compound	space group	theory	result
Nb2NiS5	Cmcm	r2SCAN+rVV10	calculated band gap energy E_g of the free-standing monolayer 0.00 eV
AgCrP2Se6	No. 5	r2SCAN+rVV10	calculated band gap energy E_g of the free-standing monolayer 1.18 eV; calculated monolayer minimum same-spin direct bandgap 1.25 eV
F3NaTl2	No. 71	HSE06	calculated band gap energy E_g of the free-standing monolayer 2.41 eV
Mn(SCN)2 (manganous thiocyanate)	No. 12	HSE06	calculated band gap energy E_g of the free-standing monolayer 3.75 eV
GeO4SrTl2	No. 31	HSE06	calculated band gap energy E_g of the free-standing monolayer 3.59 eV
Mn3FeO8	R-3m	HSE06	calculated band gap energy E_g of the free-standing monolayer 2.91 eV
AuS (gold monosulfide)	No. 12	r2SCAN+rVV10	calculated band gap energy E_g of the free-standing monolayer 1.52 eV; calculated minimum direct band gap of the monolayer 1.98 eV; calculated energy gap of an isolated layer including spin–orbit effects 1.46 eV
Sb (elemental antimony)	No. 166	HSE06	calculated band gap energy E_g of the free-standing monolayer 1.76 eV
AlBiSe	No. 11	HSE06	calculated band gap energy E_g of the free-standing monolayer 1.59 eV
BaC2F2O6Pb2	No. 166	HSE06	calculated band gap energy E_g of the free-standing monolayer 5.13 eV
CrMnS4	No. 10	r2SCAN+rVV10	calculated band gap energy E_g of the free-standing monolayer 0.00 eV
LaBiOSe2	P4/nmm	HSE06	calculated band gap energy E_g of the free-standing monolayer 1.09 eV
Bi2S3Sn2Te2	No. 164	r2SCAN+rVV10	calculated band gap energy E_g of the free-standing monolayer 0.54 eV; calculated minimum direct band gap of the monolayer 0.60 eV; calculated energy gap of an isolated layer including spin–orbit effects 0.18 eV
V2O5 (divanadium pentoxide)	No. 1	r2SCAN+rVV10	calculated band gap energy E_g of the free-standing monolayer 2.77 eV; calculated minimum direct band gap of the monolayer 2.98 eV
Br6MnPb2	No. 12	HSE06	calculated band gap energy E_g of the free-standing monolayer 3.85 eV
Co5MgMnO12	No. 1	r2SCAN+U+rVV10	calculated band gap energy E_g of the free-standing monolayer 1.58 eV
C12H14AgN3O3S	No. 7	HSE06	calculated band gap energy E_g of the free-standing monolayer 2.79 eV
GeSbS	Pnna	HSE06	calculated band gap energy E_g of the free-standing monolayer 2.77 eV
C30H26Co3O16	No. 2	HSE06	calculated band gap energy E_g of the free-standing monolayer 2.96 eV
BaSn2As2	R-3m	HSE06	calculated band gap energy E_g of the free-standing monolayer 1.23 eV
C2H4NaO6P	P2/c	r2SCAN+rVV10	calculated band gap energy E_g of the free-standing monolayer 5.56 eV; calculated minimum direct band gap of the monolayer 5.56 eV
Ca2Ga2S3Se2	No. 164	HSE06	calculated band gap energy E_g of the free-standing monolayer 2.08 eV
Cl4KNbO	No. 5	HSE06	calculated band gap energy E_g of the free-standing monolayer 3.70 eV
ClGaPo	No. 58	HSE06	calculated band gap energy E_g of the free-standing monolayer 2.56 eV
CrS2 (chromium disulfide)	No. 194	HSE06	calculated band gap energy E_g of the free-standing monolayer 1.18 eV
P (elemental phosphorus)	No. 10	HSE06	calculated band gap energy E_g of the free-standing monolayer 1.53 eV
RhS4Sb	No. 12	HSE06	calculated band gap energy E_g of the free-standing monolayer 2.03 eV
Ge2Sb2Te5	P-3m1	r2SCAN+rVV10	calculated band gap energy E_g of the free-standing monolayer 0.41 eV; calculated minimum direct band gap of the monolayer 0.51 eV; calculated energy gap of an isolated layer including spin–orbit effects 0.00 eV
MnF4 (manganese(IV) fluoride)	No. 14	r2SCAN+U+rVV10	calculated band gap energy E_g of the free-standing monolayer 2.91 eV; calculated minimum direct band gap of the monolayer 2.93 eV
KC6HO4Cl2·2H2O	No. 14	r2SCAN+rVV10	calculated band gap energy E_g of the free-standing monolayer 1.61 eV
SnS (stannous sulfide)	No. 36	HSE06	calculated band gap energy E_g of the free-standing monolayer 2.21 eV
PtSe4Sn	No. 12	HSE06	calculated band gap energy E_g of the free-standing monolayer 1.55 eV